Computed values

We ran HSE06 hybrid DFT on oxygen at the arsenic position (OAs) in zinc-blende GaAs (space group F-43m) (charge 0, spin 1/2, about C3v symmetry, nucleus: As with 4 Ga at 2.45 to 2.51 Å, 4.57 Å from the atom with the most spin, mean of 6 alike) (remark: this charge is never the stable one; the isotropic part lacks core polarization; in a test radical the isotropic part was over 25% off the all-electron value) and found that its ⁷⁵As principal hyperfine coupling constant of smallest magnitude is 1.42 MHz, its intermediate-magnitude principal value of the ⁷⁵As hyperfine tensor is 1.68 MHz and its ⁷⁵As A-tensor principal value A_3 (ordered by increasing magnitude) is 7.67 MHz.